First-principles data

r2SCAN meta-GGA run on LaMgAl in P6₃mc finished: electric field gradient Vzz at La = -4.97 ×10²¹ V/m², (Vxx − Vyy)/Vzz at the La site = 0.00, size of the La NMR quadrupolar coupling CQ = 24.8 MHz, highest NQR transition frequency for La = 5.31 MHz, electric field gradient Vzz at Mg = 1.65 ×10²¹ V/m², (Vxx − Vyy)/Vzz at the Mg site = 0.00
r2SCAN meta-GGA run on ZnAl₅ in P4/mmm finished: heat of formation = 0.01 eV/atom
r2SCAN meta-GGA run on YMg₃Zn₄ in P4/mmm finished: heat of formation = -0.19 eV/atom
r2SCAN meta-GGA run on CaScH₅ in C2/c finished: mean atoms-in-molecules (AIM) charge on Ca = 1.52 e, mean atoms-in-molecules (AIM) charge on Sc = 1.82 e, mean atoms-in-molecules (AIM) charge on H = -0.67 e
r2SCAN meta-GGA run on Ta₃SnB₂ in P6₃/mmc finished: optical dielectric constant (real part, 633 nm) = 4.4, imaginary relative permittivity (2nk) at 633 nm = 20
r2SCAN meta-GGA run on Mg₄PtAg₂ in R-3m finished: 400–700 nm absorption cross section per volume of a sphere in water in the small-particle limit = 20 μm²/μm³, 700–1350 nm absorption cross section per volume of a sphere in water in the small-particle limit = 3.7 μm²/μm³
r2SCAN meta-GGA run on Pb₂As₂O₅ in P2₁/c finished: energy above the hull (EAH) = 0.0 meV per atom, crystal binding energy relative to isolated atoms = 4.20 eV/atom, theoretical density = 6.69 g/cm^3, ΔHf (incl. SOC) = -1.286 eV/atom [experimental value: density = 6.86 g/cm³ (paulmooreite, single crystal)]
r2SCAN meta-GGA run on Fe₃Zn₅ in Cmmm finished: mean atoms-in-molecules (AIM) charge on Fe = 0.09 e, mean atoms-in-molecules (AIM) charge on Zn = -0.05 e
r2SCAN meta-GGA run on SrPt₂Ga₅ in Immm finished: Im ε_inter at ħω = 3 eV = 10, Im ε_inter at ħω = 5 eV = 7.3
r2SCAN+U run on Ni3VSb2(PO4)6 in R3 finished: theoretical smallest direct band-gap energy Eg,dir = 0.53 eV, theoretical band gap in the presence of spin-orbit coupling = 0.48 eV
r2SCAN meta-GGA run on Pd₆Pt₂Sb in Immm, recoil-free γ-ray resonance absorption by antimony-121 finished: Sb isomer shift relative to InSb = 1.55 mm/s, e²qQ for Sb = -2.17 mm/s, electric field gradient Vzz at Sb = 4.94 ×10²¹ V/m², (Vxx − Vyy)/Vzz at the Sb site = 0.36
r2SCAN meta-GGA run on ZrPtIn₅ in P4/mmm finished: ħω_p (intraband, unscreened) = 4.98 eV, smallest principal Drude plasma energy ħω_p = 3.63 eV, ħω of the lowest plasmon = 12.25 eV, solar absorptance of an opaque sample = 38 %, daylight transmission at 10 nm thickness = 18 %, width of the energy range where the principal components of Re ε differ in sign = 0.00 eV
r2SCAN meta-GGA run on Sc₇Ir₂Se₂ in Imm2 finished: mean ε2 over 800–2500 nm (interband only, no Drude term) = 32
HSE06 hybrid DFT run on C14H13Cl2NO4 in P-1 finished: theoretical bandgap = 5.15 eV
r2SCAN+U+rVV10 run on MnSn2Cl6 in P42/mnm finished: theoretical smallest direct band-gap energy Eg,dir = 3.02 eV, theoretical band gap in the presence of spin-orbit coupling = 2.89 eV
r2SCAN+rVV10 run on C16H18N4O2 in P-1 finished: splitting of the top two valence bands = 0.01 eV